{"formula": "film of F-43m CdSe(110) on I-42d AgAlTe2(110)", "xc": "r2SCAN+rVV10", "work of separation (WoS) [J/m²]": 0.887, "closest atomic contact across the interface [Å]": 2.43, "potential step due to the interface dipole [eV]": -0.0400}
{"formula": "Fm-3m LiF(100)/P-3m1 MgBe2N2(10-11) heterostructure", "xc": "r2SCAN+rVV10 with HSE06 band edges", "valence band offset ΔE_v (positive if lower in MgBe2N2) [eV]": -5.74, "conduction band offset ΔE_c (positive if lower in MgBe2N2) [eV]": 0.681}
{"formula": "film of I4/mmm In(110) on Pnma CaMnO3(010)", "xc": "r2SCAN+rVV10", "closest atomic contact across the interface [Å]": 2.14, "potential step due to the interface dipole [eV]": -2.05}
{"formula": "CsK2Nb2O8Y", "sg": "#147", "xc": "r²SCAN", "volume [A^3/atom]": 18.4}
{"formula": "Pnma YAlO3(001) covered by Im-3m W(110), lattice match 3", "xc": "r2SCAN+rVV10 with HSE06 band edges", "remark": "this method failed a lab check: a barrier's change between two metals on one substrate", "φ_Bn [eV]": 3.20, "φ_Bp [eV]": 4.16}
{"formula": "AuBa/a-Al2O3", "xc": "r²SCAN", "remark": "a learned potential made the glass; this method failed a lab check: effective work function on HfO₂", "effective work function [eV]": 3.25}
{"formula": "Mn4O9Zn5", "sg": "#36", "xc": "HSE", "calculated smallest direct band-gap energy E_g,dir [eV]": 1.99}
{"formula": "Nb2CS2/monolayer ZrS2 contact", "xc": "r2SCAN+rVV10", "ideal work of separation (unrelaxed) [J/m²]": 0.269, "out-of-plane spacing between the 2D layer and the electrode [Å]": 3.35, "contact work function [eV]": 5.75, "shift of the vacuum level caused by the 2D overlayer [eV]": -0.00330}
{"formula": "Si1−xGex (x = 0.8125)/Si0.1875Ge0.71875Sn0.09375 interface on Si0.5Ge0.5(001)", "xc": "HSE06 + SOC", "conduction band offset ΔE_c (positive if lower in Si0.1875Ge0.8125) [eV]": -0.0659, "valence band offset ΔE_v (positive if lower in Si0.1875Ge0.71875Sn0.09375) [eV]": -0.217, "calculated energy gap of Si0.1875Ge0.8125 [eV]": 0.812, "calculated energy gap of Si0.1875Ge0.71875Sn0.09375 [eV]": 0.529}
{"formula": "P3121 GaPO4(0001)/I-42d SiO2(101) heterostructure", "xc": "r2SCAN+rVV10 with HSE06 band edges", "valence band offset ΔE_v (positive if lower in SiO2) [eV]": -0.143, "conduction band offset ΔE_c (positive if lower in SiO2) [eV]": -1.26}
{"formula": "film of Fm-3m Pd(111) on P42/mnm MgSb2O6(001)", "xc": "r2SCAN+rVV10", "remark": "this method failed a lab check: work of separation", "work of separation (WoS) [J/m²]": 2.21}
{"formula": "film of I41/amd TiO2(112) on I-42m Cu2HgGeS4(001)", "xc": "r2SCAN+rVV10", "work of separation (WoS) [J/m²]": 0.424, "closest atomic contact across the interface [Å]": 2.11, "potential step due to the interface dipole [eV]": 0.402}
{"formula": "R-3c Ga2O3(01-12) covered by Pm-3m TbMg(110)", "xc": "r2SCAN+rVV10 with HSE06 band edges", "remark": "this method failed a lab check: a barrier's change between two metals on one substrate; 4f levels left out", "φ_Bn [eV]": 0.223, "φ_Bp [eV]": 4.41}
{"formula": "AlCu2GaO4", "sg": "#10", "xc": "DD-RSH-CAM with spin-orbit coupling", "calculated minimum direct energy gap less the fundamental gap with the dielectric-dependent range-separated hybrid DD-RSH-CAM [eV]": 0.13}
{"formula": "film of C2/m TaTe2(20-1) on P63/mmc GaS(0001)", "xc": "r2SCAN+rVV10", "closest atomic contact across the interface [Å]": 3.80, "potential step due to the interface dipole [eV]": 0.0704}
{"formula": "P63/mmc NiSb(10-10) on Fm-3m NaCl(100)", "xc": "r2SCAN+rVV10", "remark": "this method failed a lab check: work of separation", "work of separation (WoS) [J/m²]": 0.224}
{"formula": "RuAl(110)/scheelite-structured LiYF4(112)", "xc": "r2SCAN+rVV10 with HSE06 band edges", "φ_Bn [eV]": 3.83}
{"formula": "Fm-3m NaH(100) covered by Fm-3m TiN(100)", "xc": "r2SCAN+rVV10 with HSE06 band edges", "remark": "this method failed a lab check: a barrier's change between two metals on one substrate", "φ_Bn [eV]": 1.28, "φ_Bp [eV]": 3.62}
{"formula": "Pm-3m BaSnO3(100)/Fm-3m PbS(100) heterostructure", "xc": "r2SCAN+rVV10 with HSE06 band edges", "valence band offset ΔE_v (positive if lower in PbS) [eV]": -2.52, "conduction band offset ΔE_c (positive if lower in PbS) [eV]": -0.379}
{"formula": "C2DyOs2Ru2ScSi2", "sg": "#38", "xc": "r²SCAN", "mass density [g cm⁻³]": 9.87, "energy relative to the most stable decomposition products [meV per atom]": 50, "total DOS at the Fermi energy [per eV per atom]": 0.44}
{"formula": "film of P63/mmc Ru(0001) on Fm-3m SrTe(100)", "xc": "r2SCAN+rVV10", "closest atomic contact across the interface [Å]": 2.77, "potential step due to the interface dipole [eV]": 2.30}
{"formula": "P6/mmm ZrB2(10-11) on F-43m GaP(110)", "xc": "r2SCAN+rVV10 with HSE06 band edges", "remark": "this method failed a lab check: a barrier's change between two metals on one substrate", "φ_Bn [eV]": 1.10, "φ_Bp [eV]": 1.11}
{"formula": "Ge0.9375Sn0.0625/Si0.75Ge0.25 on Si0.75Ge0.25(001)", "xc": "HSE06 + SOC", "conduction band offset ΔE_c (positive if lower in Ge0.9375Sn0.0625) [eV]": -0.305, "valence band offset ΔE_v (positive if lower in Si0.75Ge0.25) [eV]": 0.925, "calculated energy gap of Ge0.9375Sn0.0625 [eV]": 0.401, "calculated energy gap of Si0.75Ge0.25 [eV]": 1.02}
{"formula": "film of Fm-3m MgO(100) on Fd-3m C(111)", "xc": "r2SCAN+rVV10", "closest atomic contact across the interface [Å]": 1.48}
{"formula": "In0.5Al0.1875Ga0.3125As/InxAl1−xAs (x = 0.25) interface on InP(001)", "xc": "HSE06 + SOC", "conduction band offset ΔE_c (positive if lower in In0.5Al0.1875Ga0.3125As) [eV]": 0.612, "valence band offset ΔE_v (positive if lower in In0.25Al0.75As) [eV]": 0.211, "calculated energy gap of In0.5Al0.1875Ga0.3125As [eV]": 0.931, "calculated energy gap of In0.25Al0.75As [eV]": 1.75}
{"formula": "film of R-3m MoB2(01-12) on P63mc InN(10-10)", "xc": "r2SCAN+rVV10", "closest atomic contact across the interface [Å]": 1.44, "potential step due to the interface dipole [eV]": -0.0572}
{"formula": "film of Fm-3m NaCl(100) on P-3m1 CaMg2As2(10-11)", "xc": "r2SCAN+rVV10", "work of separation (WoS) [J/m²]": 0.301, "closest atomic contact across the interface [Å]": 2.56, "potential step due to the interface dipole [eV]": -0.815}
{"formula": "film of Fm-3m KCl(110) on P-4m2 CdZnTe2(100) [zincblende (110)], lattice match 4", "xc": "r2SCAN+rVV10", "work of separation (WoS) [J/m²]": 0.532, "closest atomic contact across the interface [Å]": 2.66, "potential step due to the interface dipole [eV]": -1.76}
{"formula": "P21/c TaON(100)/Fd-3m C(100) heterostructure", "xc": "r2SCAN+rVV10 with HSE06 band edges", "valence band offset ΔE_v (positive if lower in C) [eV]": -1.66, "conduction band offset ΔE_c (positive if lower in C) [eV]": -3.89}
{"formula": "Be3GeTa2", "sg": "#194", "xc": "r²SCAN", "ΔH_f [eV per atom]": -0.34}
{"formula": "amorphous Al0.7Si0.3N1.1 on 4H-SiC", "xc": "r2SCAN with hybrid band edges", "remark": "a learned potential made the glass; this method failed a lab check: barrier for electrons", "conduction band offset (CBO, barrier for electrons) [eV]": 0.892}
{"formula": "B8Hf5Zn", "sg": "#51", "xc": "r²SCAN", "net magnetic moment μ [Bohr magnetons per atom]": 0.00}